Computed values

With r2SCAN+U, we obtain for Ba1 Fe1 Mn2 O9 Si2 [C2, No. 5] a depth of the opposite-spin VBM below the overall VBM of 0.88 eV and an energy separation between the spin-up and spin-down conduction band minima of 2.29 eV. With r2SCAN+rVV10, we obtain for C7H5CuN3O2 [Pnma, No. 62] a depth of the opposite-spin VBM below the overall VBM of 0.27 eV and an energy separation between the spin-up and spin-down conduction band minima of 1.62 eV. With r2SCAN+rVV10, we obtain for Eu1 Rb1 Sb1 [P4/nmm, No. 129] a depth of the opposite-spin VBM below the overall VBM of 1.08 eV and an energy separation between the spin-up and spin-down conduction band minima of 0.41 eV. Calculations on Fr1 Mo1 O8 S2 [P-3, No. 147] with r2SCAN+U yield a depth of the opposite-spin VBM below the overall VBM of 1.44 eV and an energy separation between the spin-up and spin-down conduction band minima of 0.13 eV. Calculations on Cl6 Cs2 Hg1 U1 [P2_1/m, No. 11] with r2SCAN+rVV10 yield a depth of the opposite-spin VBM below the overall VBM of 0.95 eV and an energy separation between the spin-up and spin-down conduction band minima of 0.82 eV. Calculations on Rb3Ce2NdS6 [C2/m] with r2SCAN+rVV10 yield a depth of the opposite-spin VBM below the overall VBM of 2.03 eV and an energy separation between the spin-up and spin-down conduction band minima of 0.10 eV. With r2SCAN+U, we obtain for Cu2 Nb1 O24 P6 Ti3 [R3, No. 146] a depth of the opposite-spin VBM below the overall VBM of 0.14 eV and an energy separation between the spin-up and spin-down conduction band minima of 0.02 eV. With r2SCAN, we obtain for Eu2ScSbO6 [Fm-3m] a depth of the opposite-spin VBM below the overall VBM of 3.87 eV and an energy separation between the spin-up and spin-down conduction band minima of 0.01 eV. Calculations on CsCuCoBr5 [P-1] with r2SCAN+U+rVV10 yield a depth of the opposite-spin VBM below the overall VBM of 0.23 eV and an energy separation between the spin-up and spin-down conduction band minima of 1.97 eV. With r2SCAN+U, we obtain for Gd2 O7 W2 [I4_1/a, No. 88] a depth of the opposite-spin VBM below the overall VBM of 2.80 eV and an energy separation between the spin-up and spin-down conduction band minima of 0.97 eV. Calculations on Cr2 Mo1 O6 Si1 [P1, No. 1] with r2SCAN+U yield a depth of the opposite-spin VBM below the overall VBM of 2.02 eV and an energy separation between the spin-up and spin-down conduction band minima of 0.71 eV. Calculations on Pb2VO(SeO3)3 [P21/c] with r2SCAN+U yield a depth of the opposite-spin VBM below the overall VBM of 0.76 eV and an energy separation between the spin-up and spin-down conduction band minima of 0.67 eV. Calculations on Ce2Te4O11 [C2/c] with r2SCAN+U yield a depth of the opposite-spin VBM below the overall VBM of 2.33 eV and an energy separation between the spin-up and spin-down conduction band minima of 0.06 eV. With r2SCAN+U+rVV10, we obtain for Cl6 K2 V1 [Immm, No. 71] a depth of the opposite-spin VBM below the overall VBM of 0.36 eV and an energy separation between the spin-up and spin-down conduction band minima of 0.82 eV. With r2SCAN, we obtain for LaAl2CmO6 [Imm2, No. 44] a depth of the opposite-spin VBM below the overall VBM of 0.70 eV and an energy separation between the spin-up and spin-down conduction band minima of 0.09 eV. With r2SCAN+rVV10, we obtain for Cl6 Cs2 Pa1 [P-3m1, No. 164] a depth of the opposite-spin VBM below the overall VBM of 3.13 eV and an energy separation between the spin-up and spin-down conduction band minima of 0.39 eV. Calculations on Ba2 O6 Re1 Zn1 [Fm-3m, No. 225] with r2SCAN yield a depth of the opposite-spin VBM below the overall VBM of 2.42 eV and an energy separation between the spin-up and spin-down conduction band minima of 0.21 eV. With r2SCAN+U, we obtain for Br6 Ga1 Tl1 U1 [P-31c, No. 163] a depth of the opposite-spin VBM below the overall VBM of 0.36 eV and an energy separation between the spin-up and spin-down conduction band minima of 1.00 eV. Calculations on Na2CrF4 [P21/c] with r2SCAN+U yield a depth of the opposite-spin VBM below the overall VBM of 4.86 eV and an energy separation between the spin-up and spin-down conduction band minima of 0.02 eV. Calculations on MnCr2HfS6 [R3] with r2SCAN yield a depth of the opposite-spin VBM below the overall VBM of 0.51 eV and an energy separation between the spin-up and spin-down conduction band minima of 0.57 eV. With r2SCAN+rVV10, we obtain for Cd1 Cl6 Pu1 [C2/m, No. 12] a depth of the opposite-spin VBM below the overall VBM of 0.47 eV and an energy separation between the spin-up and spin-down conduction band minima of 1.08 eV. Calculations on F3 V1 [P2_1/c, No. 14] with r2SCAN+U yield a depth of the opposite-spin VBM below the overall VBM of 3.80 eV and an energy separation between the spin-up and spin-down conduction band minima of 1.16 eV. With r2SCAN+rVV10, we obtain for K2 Pa2 S5 [Cmce, No. 64] a depth of the opposite-spin VBM below the overall VBM of 1.69 eV and an energy separation between the spin-up and spin-down conduction band minima of 0.06 eV. Calculations on B2 Cu1 O16 S4 [P-1, No. 2] with r2SCAN yield a depth of the opposite-spin VBM below the overall VBM of 0.43 eV and an energy separation between the spin-up and spin-down conduction band minima of 4.66 eV. Calculations on Ce1 K3 P2 S8 [P2_1/c, No. 14] with r2SCAN+rVV10 yield a depth of the opposite-spin VBM below the overall VBM of 1.17 eV and an energy separation between the spin-up and spin-down conduction band minima of 0.58 eV. With r2SCAN+rVV10, we obtain for Cl14 K1 Zr1 [P1, No. 1] a depth of the opposite-spin VBM below the overall VBM of 0.02 eV and an energy separation between the spin-up and spin-down conduction band minima of 2.24 eV. Calculations on Cs4 La3 Np1 S8 [R-3m, No. 166] with r2SCAN+rVV10 yield a depth of the opposite-spin VBM below the overall VBM of 1.72 eV and an energy separation between the spin-up and spin-down conduction band minima of 0.11 eV. Calculations on K4 O5 Re1 [I4, No. 79] with r2SCAN yield a depth of the opposite-spin VBM below the overall VBM of 2.27 eV and an energy separation between the spin-up and spin-down conduction band minima of 0.23 eV. Calculations on Ca2MgCr2O8·2H2O [P-1, No. 2] with r2SCAN+U yield a depth of the opposite-spin VBM below the overall VBM of 2.18 eV and an energy separation between the spin-up and spin-down conduction band minima of 0.85 eV. Calculations on C13H13CuN3O3 [P21] with r2SCAN+rVV10 yield a depth of the opposite-spin VBM below the overall VBM of 0.04 eV and an energy separation between the spin-up and spin-down conduction band minima of 1.27 eV. Calculations on Br3 Cl1 U1 [C2/m, No. 12] with r2SCAN+rVV10 yield a depth of the opposite-spin VBM below the overall VBM of 1.05 eV and an energy separation between the spin-up and spin-down conduction band minima of 0.97 eV. Calculations on In1 Mo1 O4 [P2_1/c, No. 14] with r2SCAN+U yield a depth of the opposite-spin VBM below the overall VBM of 1.49 eV and an energy separation between the spin-up and spin-down conduction band minima of 0.51 eV.